First-principles data

According to r2SCAN+rVV10, the band of the symmetric C-H stretch of CH3 bonded to N (4 modes per cell) at the reacting site after the step Si-H* + HfCp(NMe2)3 → Si-Hf(C5H5)(NMe2)2* + HNMe2 on H-terminated Si(100)-(2×1) (one H per dimer atom) (slab model with a cell area of 1.2 nm²) (remark: not checked against measurements; this method's intensities are noisy on Si and Ge, and weak ones by twofold or more; the product may have lower forms) has an infrared intensity (per cell, field normal to the surface) of 59 km/mol.

At the HSE06 on r2SCAN geometries level, a Zn atom (neighbours O at 1.91, 1.92, 1.98 and 2.31 Å; nearest metal Ga at 2.78 Å; 2.52 Å from the defect) at an O vacancy (charge +2; the missing O was bonded to 1 Ga and 2 Zn; nearest metals Zn at 2.5 Å, Zn at 2.5 Å, Ga at 2.9 Å, Ga at 3.1 Å and Ga at 3.4 Å) in amorphous GaZnO_x (Ga/Zn = 1/2) (remark: such values missed their lab check; a learned potential made the glass; includes a lasting rearrangement of the glass) shows a quadrupole coupling C_Q of ⁶⁷Zn of 54.3 MHz and a field-gradient asymmetry η of 0.22.